## beta-Si3N4 in P63/m, Tc incorporated on the Si sublattice (Tc(Si)), charge +2, spin 1/2, about Cs symmetry, nucleus: Tc with 4 N at 1.82 to 1.85 Å, part of the defect and with the most spin
HSE06 results
Voronoi spin population of the atom: 0.685 electrons
PAW-sphere s spin population of the atom: 0.003 electrons
integrated d spin density inside the atomic PAW sphere: 0.660 electrons

## α-Al2O3 in R-3c, Y on Al's site next to Zr on Al's site, charge 0, spin 1/2, about C3 symmetry, nucleus: Y with 6 O at 2.08 to 2.28 Å, part of the defect, 2.86 Å from the atom with the most spin
DD-PBE0 on HSE06 geometries results
Voronoi spin population of the atom: 0.094 electrons

## Mg1 O1, Co incorporated on the Mg sublattice (Co(Mg)), charge -1, spin 1, about Oh symmetry, nucleus: Co with 6 O at 2.21 Å, part of the defect and with the most spin
PBEsol on HSE06 geometries results
Voronoi spin population of the atom: 1.849 electrons

## 4H-SiC, Rh interstitial (Rh(i)), 4H polytype, charge +1, spin 1, about C3v symmetry, nucleus: Si with 4 C at 1.88 to 1.89 Å, 3.78 Å from the atom with the most spin, mean of 3 alike
HSE06 results
remark: the ground state is unsure
Voronoi spin population of the atom: 0.018 electrons
PAW-sphere s spin population of the atom: 0.003 electrons
p-orbital spin population in the atom's PAW sphere: 0.004 electrons
integrated d spin density inside the atomic PAW sphere: 0.004 electrons

## zinc-blende GaAs in F-43m, Ga on As's site next to Ga on As's site, charge -1, spin 1/2, about C1 symmetry, nucleus: As with 4 Ga at 2.45 to 2.49 Å, 4.14 Å from the atom with the most spin
DD-PBE0 on HSE06 geometries results
remark: sensitive to the k-mesh
Voronoi spin population of the atom: 0.040 electrons

## monoclinic ZrO2 in P21/c, pair made of La incorporated on the Zr sublattice and Ti incorporated on the Zr sublattice (La(Zr)–Ti(Zr)), charge -2, spin 1/2, about C1 symmetry, nucleus: Ti with 7 O at 1.92 to 2.66 Å, part of the defect and with the most spin
r2SCAN on HSE06 geometries results
Voronoi spin population of the atom: 0.861 electrons

## monoclinic HfO2, pair made of Nb incorporated on the Hf sublattice and Sc incorporated on the Hf sublattice (Nb(Hf)–Sc(Hf)), charge +1, spin 1/2, about C1 symmetry, nucleus: Hf with 7 O at 2.05 to 2.23 Å, 2.23 Å from the atom with the most spin
r2SCAN on HSE06 geometries results
Voronoi spin population of the atom: -0.012 electrons

## bixbyite In2O3, Au incorporated on the In sublattice (Au(In)), charge +1, spin 1/2, on the In site with 6 O at a mean 2.18 Å, about Ci symmetry, nucleus: Au with 6 O at 2.03 to 2.27 Å, part of the defect and with the most spin
HSE06 results
remark: this charge is never the stable one
Voronoi spin population of the atom: 0.379 electrons
PAW-sphere s spin population of the atom: 0.001 electrons
p-orbital spin population in the atom's PAW sphere: -0.012 electrons
integrated d spin density inside the atomic PAW sphere: 0.381 electrons

## HfZrO4 in Pc, F on O's site next to Sc on Hf's site, polar orthorhombic phase, Hf and Zr in alternate (001) planes, charge -1, spin 1/2, on the O site with 2 Hf and 1 Zr at a mean 2.11 Å, about C1 symmetry, nucleus: F with 1 Sc at 2.13 Å, 1 Hf at 2.24 Å and 1 Zr at 2.34 Å, part of the defect, 2.34 Å from the atom with the most spin
r2SCAN on HSE06 geometries results
Voronoi spin population of the atom: 0.010 electrons

## Ga1 P1, pair made of Cd incorporated on the Ga sublattice and Mg incorporated on the Ga sublattice (Cd(Ga)–Mg(Ga)), charge -1, spin 1/2, about Cs symmetry, nucleus: P with 3 Ga at 2.33 to 2.35 Å and 1 Cd at 2.52 Å, 3.92 Å from the atom with the most spin
PBEsol on HSE06 geometries results
Voronoi spin population of the atom: 0.109 electrons

## In1 P1, pair made of Mg incorporated on the In sublattice and a P vacancy (Mg(In)–V(P)), charge +1, spin 1/2, about C3v symmetry, nucleus: P with 4 In at 2.55 to 2.56 Å, 6.29 Å from the atom with the most spin, mean of 3 alike
r2SCAN on HSE06 geometries results
remark: this charge is never the stable one
Voronoi spin population of the atom: 0.009 electrons

## Ga1 N1, Pt interstitial (Pt(i)), charge +1, spin 1/2, about C1 symmetry, nucleus: Ga with 4 N at 1.92 to 1.98 Å and 1 Pt at 2.65 Å, 2.65 Å from the atom with the most spin
HSE06 results
Voronoi spin population of the atom: -0.001 electrons
PAW-sphere s spin population of the atom: -0.001 electrons
p-orbital spin population in the atom's PAW sphere: -0.003 electrons
integrated d spin density inside the atomic PAW sphere: 0.002 electrons

## Ga1 In1 O4 Zn1 in P2/m, pair made of W incorporated on the In sublattice and Zn on the Ga site (W(In)–Zn(Ga)), Ga and Zn ordered in rows, charge +1, spin 1/2, on the In site with 6 O at a mean 2.19 Å, about C1 symmetry, nucleus: W with 6 O at 1.87 to 2.07 Å, part of the defect and with the most spin
HSE06 results
Voronoi spin population of the atom: 0.768 electrons
PAW-sphere s spin population of the atom: 0.059 electrons
p-orbital spin population in the atom's PAW sphere: 0.002 electrons
integrated d spin density inside the atomic PAW sphere: 0.744 electrons
f component of the site's PAW-sphere spin magnetisation: 0.001 electrons

## Al1 N1, pair made of Mg incorporated on the Al sublattice and Y incorporated on the Al sublattice (Mg(Al)–Y(Al)), charge +1, spin 1, about C1 symmetry, nucleus: Y with 5 N at 2.14 to 2.83 Å, part of the defect, 2.19 Å from the atom with the most spin
r2SCAN on HSE06 geometries results
Voronoi spin population of the atom: 0.050 electrons

## Hf1 O4 Si1 in I41/amd, Ni incorporated on the Hf sublattice (Ni(Hf)), charge 0, spin 1, about C1 symmetry, nucleus: Ni with 6 O at 2.02 to 2.21 Å, part of the defect and with the most spin
DD-PBE0 on HSE06 geometries results
Voronoi spin population of the atom: 1.789 electrons

## hexagonal La2O3 in P-3m1, vanadium (V, which isn't a vacancy) on La's site, charge +1, spin 1/2, about Cs symmetry, nucleus: La with 7 O at 2.37 to 2.72 Å, 3.97 Å from the atom with the most spin, mean of 2 alike
PBEsol on HSE06 geometries results
Voronoi spin population of the atom: 0.005 electrons